Al₄Na₃KSi₄O₁₆ [I-4] by r2SCAN -> maximum thickness-extensional electromechanical coupling k_t² 2.5 %, maximum longitudinal piezoelectric coefficient d33 5.8 pC/N, maximum longitudinal piezoelectric stress coefficient 0.35 C/m2, maximum e31,f 0.50 C/m2, piezoelectric voltage coefficient g33 along the direction of its maximum 109.9 mV m/N, highest thin-film figure of merit for energy harvesting (e31,f²/ε) 4.1 GPa
MgPbF₄ [Cmc2₁] by r²SCAN+rVV10 -> E_form -3.22 eV atom⁻¹
PdNb [P4/mmm] by r2SCAN -> E_form -0.30 eV atom⁻¹
AlRbCl₄ [I4₁/a] by r²SCAN+rVV10 -> net magnetization 0.00 μB/atom